* Sr2NiP2 [C2/m]: DFT-r2SCAN unscreened plasma energy of the conduction electrons 2.29 eV, smallest principal Drude plasma energy ħω_p 0.74 eV, lowest plasmon frequency 14.01 eV, solar-weighted absorptance of an optically thick sample 62 %, VLT (10 nm film) 45 %, energy width ΔE of the hyperbolic window 0.27 eV
* Pd12PtSn3 [P4/mmm]: DFT-r2SCAN average net Bader charge per Pd atom -0.20 e, average net Bader charge per Pt atom -0.26 e, average net Bader charge per Sn atom 0.89 e
* Sn₅La₈Sb [#82]: DFT-r2SCAN La 5d PDOS per atom integrated over occupied states 2.0, EF-referenced center of mass of the occupied La 5d partial DOS -1.93 eV, La 4f PDOS per atom integrated over occupied states 0.1, EF-referenced center of mass of the occupied La 4f partial DOS -1.34 eV, Sn 5s PDOS per atom integrated over occupied states 1.4, EF-referenced center of mass of the occupied Sn 5s partial DOS -6.98 eV
* Ag₄Mg₂Sr₃ [#12]: DFT-r2SCAN unscreened plasma energy of the conduction electrons 4.32 eV, smallest principal Drude plasma energy ħω_p 3.64 eV, lowest plasmon frequency 4.46 eV, extent of the optically clear region above the plasmon energy 0.00 eV, −ε′/ε″ (633 nm) 1.3, solar-weighted absorptance of an optically thick sample 26 %
* Mg2ScO2(BO3) [Pbam]: DFT-r2SCAN cell volume per atom 10.0 Å^3/atom
* BaIrSn [C2/m]: DFT-r2SCAN reflectance at 450 nm 42 %, reflectance at 550 nm 45 %, reflectance at 633 nm 46 %, reflectance at 650 nm 46 %
* C14H14S2 [P21]: r2SCAN+rVV10 shifted to the HSE06 gap photon energy hν at the 1 per micron onset of direct absorption 4.59 eV, calculated absorption onset relative to the band gap 0.03 eV, photon energy hν at the 10 per micron onset of direct absorption 4.60 eV, α_direct at λ = 589 nm 0.00 per μm, ideal solar cell efficiency η (thickness L = 0.5 μm, direct absorption) 0.0 %
* PdNiBa₂Sb₂ [#187]: r2SCAN+rVV10 Fermi-level DOS including spin-orbit effects 0.63 per eV per atom
* PuLi₂RbI₆ [#146]: r2SCAN+rVV10 CBM effective mass 49.00 m_e
* Pd8CuAs2 [Cm]: DFT-r2SCAN ΔHf -0.25 eV atom⁻¹
* Zr3CNS [P-3m1]: DFT-r2SCAN energy width ΔE of the hyperbolic window 0.00 eV, average interband dielectric loss factor ε″ over the 800–2500 nm band 43
* C30H28Co2N6O10 [P-1]: r2SCAN+rVV10 cell volume per atom 9.3 Å^3/atom